First-principles data

Compound	Space group	Theory	Remark	Energy of mixing from TiSi2 and HfSi2 in the Fddd structure [meV/atom]
HfTiSi4	F222	PET-OMat-S (machine-learned potential)	-	27.39
ordered Hf$_{0.25}$Ti$_{0.75}$Si$_2$	C222, orthorhombic	optB88-vdW	doubtful: it includes the strain energy of another functional's geometry	12.80